Calculated properties

PET-MAD-S 1.6 (machine-learned potential) gives YAlWS6 [P312] a bulk modulus of 79 GPa.

PBEsol predicts that BaCdGa3 [I-4m2] has a bulk modulus of 51 GPa.

SevenNet-0+D3(BJ) (machine-learned potential) gives Ca6GeO8 [Fm-3m] a bulk modulus of 106 GPa.

PBEsol gives Pb2ZnSSe2 [Imm2] a bulk modulus of 35 GPa.